DFT results

r2SCAN+rVV10 run on rubidium hexachloroantimonate(V) (C2/c) finished: Rb-site Vzz = -0.70 ×10²¹ V/m², EFG asymmetry (Rb) = 0.31, absolute value of eQV_zz/h at the rubidium nucleus = 2.26 MHz, highest ν_NQR(Rb) = 1.15 MHz, Sb-site Vzz = 1.30 ×10²¹ V/m², EFG asymmetry (Sb) = 0.75
r²SCAN run on Li3In(PO4)2 (C2/m) finished: r2SCAN gap without SOC = 4.44 eV
r²SCAN run on Na6MgF8 (Fm-3m) finished: average Na Bader charge = 0.89 e, average Mg Bader charge = 1.78 e, average F Bader charge = -0.89 e
r²SCAN run on BaNbF6 (R-3m) finished: hole effective density of states (Nv) at 300 K = 1.6e+21 cm⁻³
r2SCAN+U+rVV10 run on Cs3Cu2HgCl9 (P-3m1) finished: Cs 5p PDOS per atom integrated over occupied states = 6.0, DOS-weighted average of E − EF over occupied Cs 5p states = -6.34 eV, Cu 3d PDOS per atom integrated over occupied states = 9.5, DOS-weighted average of E − EF over occupied Cu 3d states = -2.81 eV, Hg 5d PDOS per atom integrated over occupied states = 9.9, DOS-weighted average of E − EF over occupied Hg 5d states = -6.13 eV
r2SCAN+U run on Ba3CoSb2O9 (P-3m1) finished: stiffness matrix element C11 = 258 GPa, stiffness matrix element C12 = 83.1 GPa, stiffness matrix element C13 = 74.1 GPa, stiffness matrix element C33 = 277 GPa, stiffness matrix element C44 = 70.0 GPa, stiffness matrix element C14 = 15.0 GPa
r²SCAN run on Au2ZnIn2 (Pmmn) finished: D(EF) with spin-orbit interaction = 0.28 per eV per atom
HSE06 run on KTl2WCl8 (P2/m) finished: calculated band gap = 1.25 eV
r²SCAN run on ScCuAl4 (Cmcm) finished: interband contribution to ε2 at 0.5 eV = 73, interband contribution to ε2 at 0.75 eV = 57, interband contribution to ε2 at 1 eV = 53, interband contribution to ε2 at 1.25 eV = 39, interband contribution to ε2 at 1.5 eV = 32, interband contribution to ε2 at 2 eV = 32
r2SCAN+rVV10 run on La6Ge2SbTe3 (C2/m), 121Sb Mössbauer spectrum finished: Sb IS vs. InSb = 1.14 mm/s, quadrupole coupling eQV_zz at the Sb site = -1.00 mm/s, Sb-site Vzz = 2.29 ×10²¹ V/m², EFG asymmetry (Sb) = 0.29
r²SCAN run on Ca2Pd3AgGe4 (P-4m2) finished: partial DOS of Ca 3d states at EF per eV and Ca atom = 0.36, partial DOS of Pd 4d states at EF per eV and Pd atom = 0.28, partial DOS of Ag 4d states at EF per eV and Ag atom = 0.11, partial DOS of Ge 4s states at EF per eV and Ge atom = 0.062, partial DOS of Ge 4p states at EF per eV and Ge atom = 0.54
r²SCAN run on La4Sn2O (I4/mmm) finished: unscreened free-carrier plasma energy ħω_p = 2.18 eV, smallest principal value of unscreened ħω_p = 1.94 eV, energy of the lowest plasmon mode = 8.61 eV, solar absorptivity of the opaque material = 54 %, visible light transmission (VLT) through a 10 nm film = 35 %, bandwidth of hyperbolic dispersion = 0.00 eV
r2SCAN+rVV10 run on (H3O)UVO6 (P21/c) finished: volume = 11.4 A^3/atom
r²SCAN run on Fe2Co5Ge (Pbam) finished: partial DOS of Fe 3d states at EF per eV and Fe atom = 0.28, partial DOS of Co 3d states at EF per eV and Co atom = 0.64, partial DOS of Ge 4s states at EF per eV and Ge atom = 0.050, partial DOS of Ge 4p states at EF per eV and Ge atom = 0.21
r²SCAN run on Mg2AuGa2 (C2/m) finished: D(EF) with spin-orbit interaction = 0.29 per eV per atom
r²SCAN run on Ni3Au2Al2 (R-3m) finished: partial DOS of Ni 3d states at EF per eV and Ni atom = 0.57, partial DOS of Au 5d states at EF per eV and Au atom = 0.12, partial DOS of Al 3p states at EF per eV and Al atom = 0.36
r2SCAN+rVV10 run on Tl2TiBr6 (P21/c) finished: average Tl Bader charge = 0.74 e, average Ti Bader charge = 1.94 e, average Br Bader charge = -0.57 e
r2SCAN shifted to the HSE06 gap run on CaPtNpO6 (P-31c) finished: refractive index n (λ → ∞) = 2.26, electronic contribution to the dielectric constant = 5.13, 589 nm refractive index = 2.38, Δn(λ → ∞) = 0.280, birefringence (λ = 589 nm) = 0.339, Abbe number Vd = 14
r2SCAN+rVV10 run on Ba2Sb2Se5 (P21) finished: E_f = -1.26 eV atom⁻¹
r2SCAN+U run on Gd3FeO6 (Cmc21) finished: modulus of rigidity = 60.4 GPa, modulus of elasticity in tension = 159 GPa, Poisson's ratio = 0.31, mass per unit volume = 7.45 g/cm^3, incompressibility K = 142 GPa, universal anisotropy index (5G_V/GR + KV/KR − 6) = 0.38
r²SCAN run on Y3Pt2Ga4 (C2/m) finished: average Y Bader charge = 1.73 e, average Pt Bader charge = -1.75 e, average Ga Bader charge = -0.43 e
r²SCAN run on RhOF (P21) finished: total magnetic moment per atom = 0.00 μB/atom
r2SCAN+rVV10 run on Na3Fe(NH3)(CN)5·7H2O (P-1) finished: Fe 3d PDOS per atom integrated over occupied states = 6.8, centroid of the occupied Fe 3d PDOS (E_VBM = 0) = -1.19 eV, C 2p PDOS per atom integrated over occupied states = 2.5, centroid of the occupied C 2p PDOS (E_VBM = 0) = -3.90 eV, O 2p PDOS per atom integrated over occupied states = 5.0, centroid of the occupied O 2p PDOS (E_VBM = 0) = -4.75 eV
r2SCAN+rVV10 run on TaNb3Se8 (Pm) finished: conduction-band effective mass along b = 1.7 m₀, me* along a = 2.8 m₀, effective electron mass along c* = 36 m₀